First-principles data

Q: What does r2SCAN+rVV10 give for a gain peak (mostly the antisymmetric C-H stretch of CH3 bonded to C) in the infrared difference spectrum (after less before, reacting groups only, field normal to the surface, 20 cm-1 line width) of the step O-SiMe3* + SiH2(NEt2)2 → O-SiH2(NEt2)* + SiMe3(NEt2) (earlier: SiMe3(NMe2) binds at O-H and loses NMe2 as HNMe2) on Q³ α-cristobalite SiO2(101) surface (4.9 SiOH nm⁻²) (lateral cell size 1.6 nm²) (remark: not checked against measurements; the product may have lower forms)?
A: The integrated absorption intensity A gained per cell, as for one IR line of equal height is 7.8 km/mol.

Q: What does DFT (r2SCAN) give for the phosphorus–yttrium complex (P_Ge–Y_Ge) in quartz-type GeO2 (charge 0, C1 symmetry, local vibrational mode: the 2nd highest of 9, mainly a stretch of O-P)?
A: The fractional contribution to the kinetic energy of the mode from one oxygen atom located 1.54 Å from the defect phosphorus is 0.66, the kinetic energy distribution (KED) fraction for the P atom in the defect is 0.21, the fractional contribution to the kinetic energy of the mode from one oxygen atom located 1.49 Å from the defect phosphorus is 0.05 and the vibration angle of the defect's P atom with respect to the c-axis is 75 °.

Task: estimate the PBEsol on rescaled r2SCAN geometries result for cleavage on the (100) plane of ZrAl3 (I4/mmm, no. 139) (Strukturbericht D0₂₃, split between atomic layers 2.00 Å apart, each fracture surface with an outer layer of Zr and Al) (remark: not checked against measurements).
Answer: ideal work of separation to form two surfaces relaxed with (1×1) periodicity 3.66 J/m², unrelaxed work of separation (both surfaces combined) 3.72 J/m² and ideal cleavage strength (rigid separation, estimated at the opening where the r2SCAN stress peaks) 24.9 GPa

Task: estimate the hybrid DFT (HSE06) result for the boron–vacancy complex (B_Al–v_Al) in wurtzite AlN (P63mc, no. 186) (charge -1, spin 1, about C1 symmetry, nucleus: Al with 4 N at 1.87 to 1.93 Å, 4.55 Å from the atom with the most spin) (remark: the isotropic part lacks core polarization).
Answer: principal ²⁷Al hyperfine coupling of smallest magnitude -12.8 MHz, principal ²⁷Al hyperfine coupling of second-largest magnitude -14.0 MHz and largest-magnitude principal value of the ²⁷Al hyperfine tensor -14.2 MHz